Calculated properties

1. NP5Sr9 (Cm, No. 8): PBEsol (remark: doubtful: the cell and its end members may not have kept one structure) enthalpy of mixing ΔH_mix from the C2/m end members Sr3N2 and Sr3P2 42.07 meV per atom